DFT results

## RbK2Mn2F7 (I4/mmm), Ga substituting for Mn, 1 in 4
DFT (PBEsol) results
remark: not the ground state
net spin magnetic moment per cell: 14 μB
maximum site-projected spin moment: 4.311 μB

## AgRhF4 (P21/c), neutral Rh vacancy, 24-atom cell
r2SCAN meta-GGA results
remark: doubtful
net spin magnetic moment per cell: 2.997 μB

## La2W3O12 (C2/c), Bi substituting for W (4-fold site), 1 in 6
DFT (PBEsol) results
net spin magnetic moment per cell: 1 μB
maximum site-projected spin moment: 0.188 μB

## perovskite SrFeO₃, point defect La_Sr, 1 in 7
HSE06 hybrid DFT results
net spin magnetic moment per cell: 29 μB
maximum site-projected spin moment: 3.708 μB

## CrAl (Fd3̄m), point defect Fe_Cr, 1 in 16
r2SCAN meta-GGA results
remark: doubtful: the k-mesh, or the interpolation on it, may be too coarse
net spin magnetic moment per cell: 0.154 μB

## NaLuRuH6 (F-43m), neutral Lu vacancy, 36-atom cell
r2SCAN+SOC results
net spin magnetic moment per cell: 2.989 μB
maximum site-projected spin moment: 0.620 μB
maximum magnitude of the site-projected orbital moment: 0.031 μB

## MnSb₄Se₇ (C2/m), point defect Cuᵢ×, 36-atom cell
BEEF-vdW results
remark: not the ground state; doubtful: the moment doesn't fit the electron count, so bands are partly filled on this k-mesh
net spin magnetic moment per cell: 14.3 μB
maximum site-projected spin moment: 4.307 μB

## scheelite-type LuVO4 (I41/a), Ge substituting for O, 1 in 16
SCAN results
net spin magnetic moment per cell: 2 μB